Computed values

## InAl<sub>3</sub>N<sub>2</sub>Sb<sub>2</sub> (space group Cm)
r2SCAN results
formation energy from the elements: -0.4 eV atom⁻¹

## Sc<sub>4</sub>GaN<sub>5</sub> (space group C2/m)
LDA results
remark: doubtful: it includes the strain energy of another functional's geometry
formation energy from the elements: -2.1 eV atom⁻¹

## MgGe<sub>4</sub>O<sub>9</sub> (space group C2)
MACE-MPA-0 (machine-learned potential) results
formation energy from the elements: -1.9 eV atom⁻¹

## KCaBr<sub>3</sub> (space group R-3)
LDA results
remark: doubtful: it includes the strain energy of another functional's geometry
formation energy from the elements: -2.2 eV atom⁻¹

## LiTaIrAl (space group F-43m)
LDA results
formation energy from the elements: -0.7 eV atom⁻¹

## PtAl<sub>4</sub>Ga (space group P4/mmm)
optB88-vdW results
formation energy from the elements: -0.5 eV atom⁻¹

## AlIn<sub>3</sub>S<sub>6</sub> (space group Cm)
PBEsol results
formation energy from the elements: -0.7 eV atom⁻¹

## Sr3AsIBr2 (space group P4/mmm)
LDA results
remark: doubtful: it includes the strain energy of another functional's geometry
formation energy from the elements: -1.9 eV atom⁻¹